{"formula": "4H-SiC", "case": "tantalum dopant on a carbon site (TaC), 4H polytype, quasi-cubic (k) C site, charge +2, 1 unpaired electron, Ta relaxed off the site, no free-carrier scattering, 1e20 defects/cm³, averaged over directions", "xc": "HSE06 (partly with r²SCAN force constants) + T-matrix and Boltzmann transport", "remark": "the same calculation in r2SCAN missed its lab check on dopants that give free carriers; the defect's scattering is probably a little low; leaves out scattering by the defect's spin or reorientation; from a small supercell, whose images affect the defect strongly", "lattice thermal conductivity at 300 K with a boundary scattering length of 20 nm [W/m·K]": 20.3, "lattice thermal conductivity at 300 K with a boundary scattering length of 100 nm [W/m·K]": 35.3, "lattice thermal conductivity at 300 K with a boundary scattering length of 1000 nm [W/m·K]": 49.0}
{"formula": "wurtzite ZnO", "sg": "P63mc", "case": "interstitial Ni, charge +2, 2 unpaired electrons, no free-carrier scattering, 1e20 defects/cm³", "xc": "HSE06 (partly with r²SCAN force constants) + T-matrix and Boltzmann transport", "remark": "the same calculation in r2SCAN missed its lab check on dopants that give free carriers; the defect's scattering is probably a little low; leaves out scattering by the defect's spin or reorientation", "κL (⊥ c, 300 K) [W/m·K]": 33.4, "lattice contribution to the thermal conductivity in the c direction at 300 K [W/m·K]": 33.9}